Computed values

formula	symmetry	system	functional	remark	result
Y2Pt2Bi	P4/mbm	(100) slab, 3.9 Å film	HSE03+SOC	-	density of electronic states g(E) within roughly 0.2 eV on either side of the Fermi level 0.275 states/eV per atom
Ti2CrCo	Fm-3m	-	vdW-DF-C09	-	density of electronic states g(E) within roughly 0.2 eV on either side of the Fermi level 0.979 states/eV per atom; average band velocity magnitude at E_F 2.745 10⁵ m/s; electron spin polarization in an energy window around E_F -46.55 %; maximum site-projected spin moment 0.607 μB
Ta3V	Fm-3m	(110) slab, 9.1 Å film	DFT (r2SCAN)	-	density of electronic states g(E) within roughly 0.2 eV on either side of the Fermi level 1.347 states/eV per atom
V5MoMn4	P4/mmm	(110) slab, 8.1 Å film	DFT (PBEsol)	-	density of electronic states g(E) within roughly 0.2 eV on either side of the Fermi level 0.967 states/eV per atom
CoFe	Pm-3m	(110) slab, 5.9 Å film	DFT (PBEsol)	-	density of electronic states g(E) within roughly 0.2 eV on either side of the Fermi level 0.735 states/eV per atom; electron spin polarization in an energy window around E_F -61.77 %; maximum site-projected spin moment 2.834 μB
Ag9Cu	P4/m	-	HSE12	doubtful: the k-mesh, or the interpolation on it, may be too coarse	density of electronic states g(E) within roughly 0.2 eV on either side of the Fermi level 0.227 states/eV per atom
Y4Au3Zn	P4/mmm	(110) slab, 5.0 Å film	DFT (r2SCAN)	-	density of electronic states g(E) within roughly 0.2 eV on either side of the Fermi level 0.969 states/eV per atom
TaWMo2	Imm2	-	DFT (r2SCAN)	-	density of electronic states g(E) within roughly 0.2 eV on either side of the Fermi level 0.406 states/eV per atom; average band velocity magnitude at E_F 7.649 10⁵ m/s
Mg6PtAg2	P-3m1	(10-11) slab, 3.7 Å film	hybrid DFT (HSE06)	doubtful	density of electronic states g(E) within roughly 0.2 eV on either side of the Fermi level 0.417 states/eV per atom
HfTe4	P4/mcc	-	hybrid DFT (HSE06)	-	density of electronic states g(E) within roughly 0.2 eV on either side of the Fermi level 0.104 states/eV per atom
Ag2SnSe3	Imm2	-	HLE17	-	density of electronic states g(E) within roughly 0.2 eV on either side of the Fermi level 0.053 states/eV per atom
BaSr2Zn	P4/mmm	-	DFT (PBEsol)	-	density of electronic states g(E) within roughly 0.2 eV on either side of the Fermi level 1.161 states/eV per atom; average band velocity magnitude at E_F 3.095 10⁵ m/s; G_VRH 11.13 GPa; isotropic Young's modulus in the Voigt–Reuss–Hill (VRH) scheme 27.00 GPa; elastic stiffness c11 37.67 GPa; elastic stiffness c12 2.51 GPa
Sc2NiAs	Amm2	(010) surface, 7.3 Å film	DFT (PBEsol)	-	density of electronic states g(E) within roughly 0.2 eV on either side of the Fermi level 0.800 states/eV per atom
Fe8Al2Si	C2/m	(100) surface, 15.0 Å film	DFT (PBEsol)	-	density of electronic states g(E) within roughly 0.2 eV on either side of the Fermi level 1.059 states/eV per atom; electron spin polarization in an energy window around E_F 1.12 %; maximum site-projected spin moment 2.567 μB
In2AlPAs2	P-3m1	(10-10) surface, 13.4 Å film	DFT (PBEsol)	-	density of electronic states g(E) within roughly 0.2 eV on either side of the Fermi level 0.274 states/eV per atom
Rh2Pt3	I4/mmm	(110) slab, 7.7 Å film	DFT (LDA)	-	density of electronic states g(E) within roughly 0.2 eV on either side of the Fermi level 1.696 states/eV per atom